{"compound": "C-substituted Pbca ZrO2 (antipolar orthorhombic), C/(all cations) = 3.12%", "system": "zero stress, one Zr31CO64 special quasirandom structure (SQS)", "method": "r²SCAN+rVV10", "mean Bader charge of C [e]": 2.36, "mean Bader charge of Zr [e]": 2.69, "mean Bader charge of O [e]": -1.34}